{"formula": "orthorhombic AuAlSe2", "sg": "Ibam", "xc": "HSE06", "computed minimum vertical gap between the valence and conduction bands [eV]": 2.15, "computed electronic band gap Eg with SOC included [eV]": 1.90, "computed minimum direct band gap with spin-orbit coupling [eV]": 1.99}